Computed values

Q: What does PBEsol give for alpha-Bi2O3 (space group P21/c) (+1% uniaxial strain along [100])?
A: The hole mass (harmonic mean over directions) is 1.237 m_e, the energy relative to the unstrained cell is 0.273 meV/atom and the uniaxial stress, positive in tension is 0.590 GPa.